At the r2SCAN+rVV10 level, Sn3GeTe4 (No. 6) shows a formation energy of -0.20 eV/atom.